- CuAgI₂ (No. 122): r²SCAN+rVV10 relative total energy ΔE in the α-NaFeO₂ structure 99 meV per atom